First-principles data

| formula | symmetry | functional | result |
|---|---|---|---|
| rhombohedral Li3Y3HfSe8 | R-3m, #166 | DFT-r2SCAN | conduction-band density-of-states effective mass 0.61 mₑ; N_C (300 K) 1.2e+19 cm⁻³; energy distance from the lowest conduction band to the next 0.11 eV; hole eff. mass 0.85 mₑ; m_h* (DOS) 2.5 mₑ; N_v at room temperature 1e+20 cm⁻³ |
| orthorhombic Mn2Rh3Sn | Cmmm, #65 | DFT-r2SCAN | orbital-resolved DOS at E_F for Mn 3d (eV⁻¹ per Mn atom) 0.16; orbital-resolved DOS at E_F for Rh 4d (eV⁻¹ per Rh atom) 0.17; orbital-resolved DOS at E_F for Sn 5s (eV⁻¹ per Sn atom) 0.015; orbital-resolved DOS at E_F for Sn 5p (eV⁻¹ per Sn atom) 0.11 |
| orthorhombic CuPtO2 | Pmmm, #47 | r2SCAN+U | magnitude of the O quadrupole coupling constant 3.31 MHz; maximum oxygen nuclear quadrupole resonance (NQR) frequency 0.949 MHz |
| tetragonal CrRu4Al3 | I4/mmm, #139 | DFT-r2SCAN | ε″ (interband, 0.5 eV) 23; ε″ (interband, 0.75 eV) 24; ε″ (interband, 1 eV) 29; ε″ (interband, 1.25 eV) 33; ε″ (interband, 1.5 eV) 43; ε″ (interband, 2 eV) 35 |